The point defect V_Li (q = 0) (site 1 of 2) in Li2CaThTe4 in P2/m, No. 10 (32-atom supercell, elemental reference states) was studied in r2SCAN+SOC (remark: doubtful: it includes the strain energy of another functional's geometry), where its formation enthalpy equals 2.50 eV.
The point defect Ni_Cu (q = 0) in Ni4CuAl3 in P4/mmm, No. 123 (32-atom supercell, elemental reference states) was studied in r2SCAN+rVV10, where its formation enthalpy equals 0.20 eV.
Within DFT-r2SCAN, the point defect V_Ge (q = 0) in Ni4AlGe in Pmc21, No. 26 (24-atom supercell, elemental reference states) is found to have a formation enthalpy of 2.50 eV.
A neutral Sr vacancy in a sheet of Sr2CaI6 (45-atom cell, from the pure elements) was studied in DFT-r2SCAN, where its formation enthalpy equals 7.90 eV.
Within r2SCAN+D4, a neutral Ga vacancy (site 1 of 3) in Ga3AlAs2Sb2 in P1 (32-atom cell, from the pure elements) (remark: doubtful: it includes the strain energy of another functional's geometry) is found to have a formation enthalpy of 3.16 eV.
The point defect Co_Zn (q = 0) (next to 8 Ti and 6 Zn) in Ti4CoZn3 in P4/mmm, No. 123 (32-atom supercell, elemental reference states) was studied in DFT-r2SCAN (remark: doubtful: the cells may be in different spin or electronic states, so their differences needn't come from the stated change), where its formation enthalpy equals -1.55 eV.
Within DFT-PBEsol, the point defect V_Mg (q = 0) (12-fold site) in BaMg6Ga4 in P-6m2, No. 187 (33-atom supercell, elemental reference states) is found to have a formation enthalpy of 0.80 eV.
The point defect V_Sr (q = 0) in Sr2Ag5Ga3 in P-4m2, No. 115 (30-atom supercell, elemental reference states) was studied in PET-OMAD-S (machine-learned potential), where its formation enthalpy equals 2.92 eV.
The point defect Na_i (q = 0) in glaserite-type Rb1.5Na0.5RuO4 (28-atom supercell, elemental reference states) was studied in r2SCAN+rVV10, where its formation enthalpy equals -1.16 eV.
Within r2SCAN+rVV10, a neutral Co-on-Nb antisite in Nb4CoAs in P4/mcc (24-atom cell, from the pure elements) is found to have a formation enthalpy of 1.82 eV.
The point defect As_Ir (q = 0) (site 1 of 3) in La2Ir4CoAs3 in P-4m2, No. 115 (30-atom supercell, elemental reference states) was studied in DFT-PBEsol, where its formation enthalpy equals 1.27 eV.
The point defect V_Sn (q = 0) (6-fold site) in AgTlSn2Cl6 in P1, No. 1 (30-atom supercell, elemental reference states) was studied in DFT-HSE06 (remark: doubtful: it includes the strain energy of another functional's geometry), where its formation enthalpy equals 1.24 eV.
Within PET-MAD-S 1.6 (machine-learned potential), a neutral Ta vacancy (site 3 of 3) in Zr3Ta5C8 in C2/m (48-atom cell, from the pure elements) is found to have a formation enthalpy of 6.99 eV.
Within PET-OMat-S (machine-learned potential), the point defect V_Fe (q = 0) (13-fold site) in Fe6Al2B in P-62m, No. 189 (27-atom supercell, elemental reference states) is found to have a formation enthalpy of 1.50 eV.
Within DFT-HSE06, the point defect Sr_i (q = 0) in Sr4SnO6 in R-3c, No. 167 (44-atom supercell, elemental reference states) (remark: doubtful: it includes the strain energy of another functional's geometry) is found to have a formation enthalpy of 4.25 eV.
Within MS1, the point defect V_Sb (q = 0) in La4SnSbSe2 in P2/m, No. 10 (32-atom supercell, elemental reference states) (remark: doubtful: it includes the strain energy of another functional's geometry) is found to have a formation enthalpy of 3.48 eV.